Simulation summary

the reactant complex of the gas-phase protolysis Pt(CH3)Cp(OH)2 + H2O → PtCp(OH)3 + CH4 (spin-zero state) was studied in ωB97M-V//ωB97X-D3(BJ) (remark: not checked against measurements), where its H_rel (298 K, separated reactants as zero) equals -47.4 kJ/mol.